Relaxed structures from a DFT study of the gas-phase protolysis SiH(CH3)3 + CH3SH → SiH(CH3)2(SCH3) + CH4

They can include metastable forms and fragments. Learned potentials proposed many of the starting structures.

A free molecule (3 C, 10 H, 1 S and 1 Si atoms, singlet), relaxed in ωB97X-D3(BJ):
15
pbc="F F F"
C 0.578 -0.891 -2.304
H 0.538 -1.659 -3.088
H 0.039 -0.001 -2.657
H 1.631 -0.635 -2.118
S -0.194 -1.585 -0.817
Si 0.249 -0.019 0.558
H 1.727 0.186 0.563
C -0.347 -0.594 2.228
H -1.434 -0.774 2.209
H 0.151 -1.529 2.527
H -0.14 0.168 2.996
C -0.571 1.581 0.053
H -1.665 1.464 0.034
H -0.244 1.905 -0.948
H -0.318 2.384 0.764
